HSE predicts that V_Si-Sn_Si in diamond cubic Si (charge -1, spin 1/2, about C2h symmetry, nucleus: Si with 4 Si at 2.35 to 2.36 Å, 3.89 Å from the atom with the most spin, mean of 4 alike) (remark: sensitive to the k-mesh; the isotropic part lacks core polarization) has a ²⁹Si A-tensor principal component of least magnitude of -6.72 MHz, a middle principal silicon-29 HFC value by magnitude of -7.03 MHz and a largest-magnitude principal value of the ²⁹Si hyperfine tensor of -13.6 MHz.
B2GP-PLYP-D3(BJ)//ωB97X-D3(BJ) gives gaseous NiCl2(NHMe2)⁺ (quartet, in loosely held pieces, cation of: dichloro(dimethylamine)nickel) (remark: a ground state's spin is unsure) an electronic energy of the S = 1/2 state relative to the S = 3/2 state of 0.13 eV.
r²SCAN predicts that an additional B atom in a-Ta2N (in one cell, at the highest saddle of the easiest endless path, with nearby atoms N 1.61, Ta 2.30, Ta 2.39, Ta 2.49, Ta 2.67, Ta 2.68 Å away) (remark: a learned potential made the glass) has an imaginary vibrational frequency of B in the fixed host (lowest of three modes) of 240 cm⁻¹, a B local vibrational mode (LVM) frequency (middle of three, fixed host) of 432 cm-1 and a boron vibrational wavenumber in the fixed host (highest of three modes) of 569 cm-1.
RPBE//rev-vdW-DF2 predicts that HMe-amd adsorbed on Ni/Si-terminated NiSi(111) (HMe-amd: N,N'-dimethylacetamidine) (remark: the same calculation in rev-vdW-DF2 missed its lab check) has a binding energy to the surface (negative if bound) of -0.95 eV and an energy of formation from CH4(g), NH3(g) and H2(g) of 4.37 eV.
r²SCAN gives the point defect Al_Zr in monoclinic ZrO2 [P21/c, No. 14] (charge -1, atom: O with 1 Al at 2.04 Å and 3 Zr at 2.14 to 2.29 Å, 2.0 Å from the defect) a ground-state partial charge on oxygen from Bader analysis of -1.43 e and a change in O Bader charge relative to the perfect crystal of -0.07 e.
DD-PBE0 on HSE06 geometries predicts that a vacancy of As next to a vacancy of Ga in zinc-blende GaAs [F-43m] (charge +1, spin 1/2, about Cs symmetry, nucleus: As with 4 Ga at 2.45 to 2.47 Å, 4.06 Å from the atom with the most spin) (remark: sensitive to the k-mesh) has a net unpaired spin inside the atomic Voronoi polyhedron of 0.041 electrons.
RPBE on rescaled r²SCAN geometries predicts that a free-standing (001) nanofilm (thickness 1.7 nm) of orthorhombic TiSi2 [Fddd, No. 70] (with a the shortest axis and c the longest, 8 atomic layers, with 5.1 H atoms/nm² adsorbed in an ordered layer on the top face, 300 K, current along [100]) (remark: not checked against measurements) has a Sharvin conductance per unit width with EF shifted by -0.2 eV of 12.2 G₀/nm, a Sharvin conductance per unit width with EF shifted by -0.1 eV of 11.1 G₀/nm, a Sharvin conductance per unit width with EF shifted by +0.1 eV of 11.0 G₀/nm and a Sharvin conductance per unit width with EF shifted by +0.2 eV of 11.8 G₀/nm.
HSE predicts that the point defect V_O in orthorhombic Si2N2O [Cmc21, No. 36] (charge -1, spin 1/2, about C1 symmetry, nucleus: O with 2 Si at 1.63 Å, 3.64 Å from the atom with the most spin) has a Fermi contact hyperfine coupling a_iso of ¹⁷O of -9.50 MHz, an axial component of the ¹⁷O hyperfine tensor, (A∥ − A_iso)/2 of -3.59 MHz, a CQ(¹⁷O) of -4.83 MHz, a nuclear quadrupole coupling asymmetry η of 0.16, a net unpaired spin inside the atomic Voronoi polyhedron of 0.040 electrons and a s-projected spin magnetization within the atom's PAW sphere of 0.001 electrons.
HISS + transition-state theory with a kT/h prefactor predicts that an O vacancy near the interface of HfO2/SiO2 on Si0.75Ge0.25(001) strained to Si (0.3 Å into the Si0.75Ge0.25 from interface 1, the upper (001) face of Si0.75Ge0.25 against SiO2, total charge +1, reaction: Si-H-Si → Si-Si + H on a nearby anion) (remark: one path at one site in one model; not checked against measurements) has a log10 of the ZPE-corrected forward rate constant in s⁻¹ at 125 °C of -17.2 and a log10 of the ZPE-corrected forward rate constant in s⁻¹ at 400 °C of -4.7.
TASK on r²SCAN geometries predicts that β-Ga2O3:Cl (C2/m, [Cl] = 6.3×10²⁰ cm⁻³, on 1.11% of O sites) (periodic array of neutral dopants, site beside 3 Ga (1 of them tetrahedral), at the undoped r2SCAN lattice, no spin-orbit coupling) (remark: not checked against measurements) has a Fermi energy above the conduction band edge for jellium doping of the pure host to the same electron density of 0.776 eV.
rev-vdW-DF2//r²SCAN+rVV10 predicts that the reaction O-H* + Ru(tmm)(CO)3 → O-Ru(CO)3(tmm·H)* (Ru(tmm)(CO)3 = tricarbonyl(trimethylenemethane)ruthenium) at a full inhibitor layer of acetic acid (bound by AcOH + OH* → C2H3O2* + H2O; 3.9 per nm²), less one molecule per cell, on amorphous Ta2O5 surface bearing 4.7 OH groups per nm² (1.27 nm² cell) (remark: not checked against measurements; one patch of a glass that a learned potential made; the slab has a lower form) has a TS energy relative to separated reactants of 0.10 eV, an activation energy Ea referenced to the adsorbed state of 1.10 eV, a shift of the transition-state energy by the inhibitor, inhibited less uninhibited surface, each at its best site of -0.23 eV and an energy of the adsorbed products relative to the separated reactants of -0.55 eV.
rev-vdW-DF2 predicts that SiH2 adsorbed on the Ir (111) facet has a Bader charge on the adsorbate (net) of 0.83 e, a Δφ on adsorption at 1.03 nm² per adsorbate of -0.16 eV and a top harmonic vibrational frequency of the adsorbed species of 2090 cm-1.
rev-vdW-DF2 gives an ordered monolayer of the amine C8H19N (R-NH2 → RNH2*, R = octyl) on bare (0001)-oriented cobalt surface (4.76 molecules per nm², 1 per cell) (remark: this kind of calculation missed its lab check) a film thickness from the topmost atom of the uncoated substrate to the topmost atom of the monolayer, ignoring hydrogen of 10.7 Å.
r²SCAN with HSE06 band edges + a polaron self-interaction correction predicts that In on Nb's site in ferroelectric LiNbO3 [R3c] (remark: the host's gap is unsure; the carriers probably lie mostly on the host's atoms) has a charge-state transition level (+2/−1) referenced to the VBM of 1.17 eV, a charge-state transition level (+2/−1) under the CBM of 3.86 eV, a charge-state transition level (−1/−2) referenced to the VBM of 1.38 eV and a charge-state transition level (−1/−2) under the CBM of 3.65 eV.
vdW-DF2 predicts that SiMeCl3 adsorbed on bare cubic TaN(100), distorted (coverage 0.65 per nm², reacted: split into SiCH3Cl2 (on Ta) and Cl (on Ta), 1 Si-Cl bond opened) (remark: the same calculation in r2SCAN+rVV10 missed its lab check; the thin slab distorts; the surface is metastable, as it has a lower form; other products may be lower) has a reactive adsorption energy relative to the gas-phase molecule (negative = exothermic) of -2.89 eV.
r²SCAN-D4//PBE0-D3(BJ) gives the gas-phase reaction TaF4(NMe2) → TaHF4 + MeN=CH2 (remark: not checked against measurements; the saddle lies below the separated products) an enthalpy of activation at 298 K (one step) of 182.8 kJ mol⁻¹.
HSE predicts that the point defect W_Ga in beta-Ga2O3 [C2/m, No. 12] (on the Ga site with 6 O neighbours at a mean 2.00 Å, net spin 2 μB at charge +1 and 3 μB at charge 0) (remark: the carrier changes its orbital on the way; such barriers missed their lab check, and real ones can be far lower) has an Eb,n (classical, CC diagram, q = +1 before capture) of 0.16 eV.
r²SCAN-D4//ωB97X-D3(BJ) predicts that the abstraction reaction Ga(CH3)3 + H → Ga(CH2)(CH3)2 + H2 in the gas phase has an enthalpy change from reactants to products at 298 K of -31.0 kJ mol⁻¹.
harmonic transition-state theory on optB88-vdW//rev-vdW-DF2 predicts that the step cyclo[CCHCHCHCH]_ads → CHCHCHCCH_ads on the IrSi(011) slab terminated by Si (bulk cell axes b < a < c) (remark: the same calculation in rev-vdW-DF2 missed its lab check on barriers; the barrier may be too low, as DFT didn't follow the whole path) has a log10 of the rate constant of the forward reaction in s⁻¹ at 200 °C of 2.5, a log10 of the rate constant of the forward reaction in s⁻¹ at 300 °C of 4.3, a log10 of the rate constant of the forward reaction in s⁻¹ at 400 °C of 5.6 and a log10 of the reverse rate constant in s⁻¹ at 300 °C of 5.7.
ωB97M-V//ωB97X-D3(BJ) predicts that the gas-phase EI fragmentation pathway BBr2I + e⁻ → BBr2 + I⁺ + 2e⁻ (remark: not checked against measurements) has a thermodynamic energy threshold E_thr at 0 K of 13.71 eV.
RPBE predicts that off-center Cl on the Ru site in cubic RuSi [Pm-3m, No. 221] (remark: not checked against measurements) has an E_f − E_f,min for Cl sites, Ru-rich limit bounded by zero native defect formation energy of 1.51 eV, an E_f − E_f,min for Cl sites, Si-rich limit bounded by zero native defect formation energy of 0.00 eV and a formation energy relative to the most stable Cl site, at the midpoint of the chemical potential range of 0.27 eV.
r²SCAN gives an O atom (bonded to 4 Zn; 3.59 Å from the defect) at an O vacancy (charge 0; the missing O was bonded to 1 Ga and 2 Zn; nearest metals Ga at 1.4 Å, Zn at 1.6 Å, Zn at 2.2 Å, Ga at 3.1 Å and Ga at 3.5 Å) in gallium zinc oxide (amorphous, 1 Ga per 1 Zn) (remark: not checked against measurements; a learned potential made the glass; with the core hole its sign may differ) an initial-state chemical shift of the O 1s binding energy from its mean in the defect-free film of 0.09 eV and a defect-induced initial-state shift in the O 1s binding energy of the same atom of -0.04 eV.
scalar-relativistic MP2 gives the Al–Mn pair (neutral atoms, isolated) (lowest electronic state found, relative to the separate atoms) (remark: not checked against measurements) an interaction energy at a separation of 0.45 Å of 907.8 eV, an interaction energy at a separation of 0.5 Å of 669.9 eV, an interaction energy at a separation of 0.6 Å of 391.1 eV, an interaction energy at a separation of 0.7 Å of 245.5 eV, an interaction energy at a separation of 0.9 Å of 98.17 eV and an interaction energy at a separation of 1 Å of 60.69 eV.
ωB97X-D3(BJ) predicts that gaseous SiH2(NHtBu)⁻ (singlet, anion of: (tert-butylamido)dihydridosilicon) has a minimum Si–H distance between central atom and ligand of 1.542 Å, a center-to-ligand d_max(Si–H) of 1.556 Å, a Si–N interatomic distance of 1.821 Å, a H–Si–H angle of 93 degrees, a min ∠H-Si-N of 100 degrees and a maximum H-Si-N angle of 102 degrees.
rev-vdW-DF2 predicts that CH3OH on Al/Ir-terminated IrAl(110) (remark: this method missed its lab check) has a binding energy to the surface (negative if bound) of -0.78 eV and an energy of formation from CH4(g), H2O(g) and H2(g) of 0.39 eV.
PBE0-D3(BJ) on r²SCAN+rVV10 geometries gives the reaction Al-O + NH3 → Al-NH2 + H-O of one molecule with one Al-O bond in glassy Al2O3 (at one 1.91 Å bond picked as typical, with the attacked Al bonded to 5 O, and the leaving O to 4 Al at angles of 91°, 92° and 156° to the bond) (remark: a learned potential made the glass; the attacked bond doesn't fully break) a calculated Γ-point band gap of the cell at the transition state of 6.07 eV and a calculated Γ-point band gap of the product supercell of 6.23 eV.
r²SCAN+rVV10 on rescaled r²SCAN geometries predicts that a neutral W vacancy in WN [Pm-3m] (removed W referred to the pure element) (remark: not checked against measurements) has an energy of formation of 4.27 eV.
ωB97M-V//ωB97X-D3(BJ) predicts that the gas-phase reaction WCl5 + B(OH)(OSiH3)2 → W(OB(OSiH3)2)Cl4 + HCl (second reactant: a molecular model of boron's hydroxyl; surface modeled: silica) (remark: not checked against measurements; strong spin-orbit coupling is left out) has a doublet TS enthalpy relative to isolated reactants (T = 298 K) of 9.5 kJ mol⁻¹.
transition-state theory on r²SCAN+rVV10 gives bis(acetylacetonato)dioxomolybdenum adsorbed on a full inhibitor layer of bis(dimethylamino)dimethylsilane (bound by SiMe2(NMe2)2 → SiC6H17N2* + ½ H2; 2.0 per nm²), less one molecule per cell, on Mo (110), bare (1.54 nm² cell, gas at 10 Pa) (remark: not checked against measurements; with estimated vibrations) a common logarithm of the fraction of sites occupied by the intact molecule at equilibrium at 250 °C, disregarding reactions of 0.0.
r²SCAN on HSE06 geometries predicts that the point defect Al_Hf in ferroelectric orthorhombic HfO2 (charge +1, spin 1, about C1 symmetry, nucleus: O with 1 Al at 1.94 Å and 3 Hf at 2.14 to 2.39 Å, 2.68 Å from the atom with the most spin) (remark: a lower, rearranged state exists; the electron may be partly the host's own; the sign means little, as η is near 1) has a CQ(¹⁷O) of -1.05 MHz.
scalar-relativistic Hartree-Fock predicts that the La–Bi pair (neutral atoms, isolated) (lowest electronic state found, relative to the separate atoms) (remark: not checked against measurements) has an interaction energy at a separation of 0.4 Å of 9743.0 eV, an interaction energy at a separation of 0.45 Å of 6877.6 eV, an interaction energy at a separation of 0.5 Å of 5008.5 eV, an interaction energy at a separation of 0.6 Å of 2766.3 eV, an interaction energy at a separation of 0.7 Å of 1617.4 eV and an interaction energy at a separation of 0.8 Å of 998.4 eV.
harmonic transition-state theory on optB88-vdW//rev-vdW-DF2 predicts that the elementary step SiF4* + * → SiF3* + F* on NiSi2(111) with Si termination (remark: the same calculation in rev-vdW-DF2 missed its lab check on barriers) has a log10 of the rate constant of the forward reaction in s⁻¹ at 200 °C of 1.9, a log10 of the rate constant of the forward reaction in s⁻¹ at 300 °C of 3.6, a log10 of the rate constant of the forward reaction in s⁻¹ at 400 °C of 4.8, a lg(k_rev/s⁻¹) at 300 °C, site-normalised, unit coverages of -1.2 and a log10 γ at 300 °C, γ = reaction probability per gas-surface collision of -9.1.